DFT (r2SCAN) gives Zn at the Mo(110)/Si-terminated 3C-SiC(111) coincidence interface (most stable site, one solute atom per 0.84 nm², matched at 6:5 surface cells, rotated by 19.5°, SiC strained by 2.3% and 0.2%) (remark: an idealized interface, with no sites tried inside the SiC) a shortest Zn–Mo interatomic distance involving the solute of 2.55 angstrom, a Zn solute charge from Bader analysis of -0.31 e and a Voronoi cell volume of the Zn solute of 16.0 Å^3.